Calculated properties

DFT (r2SCAN) predicts that Li$_8$Te$_3$O (space group Pm$\bar{3}$m) has an enthalpy of formation of -1.2 eV per atom.
DFT (PBEsol) predicts that ordered Ba$_{0.5}$Sr$_{0.5}$ZrO$_3$ (space group Cmmm) has an enthalpy of formation of -3.4 eV per atom.
DFT (PBE) predicts that CrMo3O12 (space group Pm) (remark: doubtful: it includes the strain energy of another functional's geometry) has an enthalpy of formation of -1.8 eV per atom.
DFT (PBEsol) gives HfWN2 (space group P-6m2) an enthalpy of formation of -1.0 eV per atom.
PET-MAD-S 1.6 (machine-learned potential) predicts that Zr$_2$P$_2$S (space group P6$_3$/mmc) (remark: doubtful: it relaxed to a cell whose proportions differ from the given one's by over 8%) has an enthalpy of formation of -1.1 eV per atom.
DFT (r2SCAN) gives BaCaCd4Sb4 (space group P2/m) (remark: doubtful: it includes the strain energy of another functional's geometry) an enthalpy of formation of -0.6 eV per atom.
DFT (PBE) predicts that Mo3Fe3C (space group Fd-3m) has an enthalpy of formation of -0.1 eV per atom.
PBE+D3(BJ) gives AlB$_3$N$_4$ (space group Pmm2) an enthalpy of formation of -0.8 eV per atom.